Computed values

According to r2SCAN, BaCdBi2 [I4/mmm, tetragonal] has an elongation of the equilibrium crystal habit of 1, an equilibrium crystal shape (ECS) flatness of 1.004, a fraction of the Wulff shape covered by the predominant {hkl} family of 43 %, an average surface energy γ_avg of the Wulff particle of 0.44 J m-2, an energy of formation of a 5 nm nanocrystal of -0.542 eV/atom and a sphericity (Wulff construction) of 0.94.